DFT results

At the LDA (VWN) level, the (101) surface of MnAu4Ag in P4/mmm (9.4 Å film) (remark: not the ground state) shows a net moment of 0.70 μB per atom.
At the DFT-r2SCAN level, a (100)-oriented surface of tetragonal VSiSb in P4/nmm, tetragonal (film thickness 5.3 Å) shows a net moment of 0.45 μB per atom.
According to DFT-HSE06, the (001) surface of LiUN2 in I41/amd (5.5 Å film) has a net moment of 0.25 μB per atom.
According to r2SCAN+rVV10, orthorhombic Al2PdFe2B2 in Cmmm, orthorhombic has a net moment of 0.44 μB per atom.
According to r2SCAN+rVV10, the (110) surface of FeCoNi4 in Pmm2 (4.0 Å film) has a net moment of 1.36 μB per atom.
In experiments on Pt3Mn (Cu3Au type, Pm-3m), the saturation moment per atom is 1.01 μB (0 K, ordered state). According to DFT-r2SCAN, hexagonal Pt3Mn in P63/mmc, hexagonal has a net moment of 1.08 μB per atom.
According to DFT-HSE06, Co2NiAl3 in P3m1 has a net moment of 0.53 μB per atom.
According to BEEF-vdW, TiVFeCo in F-43m has a net moment of 0.45 μB per atom.
At the HISS level, the (001) surface of NdSF in P4/nmm (6.8 Å film) shows a net moment of 1.00 μB per atom.
According to DFT-HSE06, a (010)-oriented surface of orthorhombic Zn2NiPd3 in Cmmm, orthorhombic (film thickness 6.3 Å) has a net moment of 0.18 μB per atom.
According to DFT-r2SCAN, a (100)-oriented surface of orthorhombic sodium copper trifluoride in Pnma, orthorhombic (film thickness 5.6 Å) (remark: doubtful: two programs disagree under PBEsol) has a net moment of 0.20 μB per atom.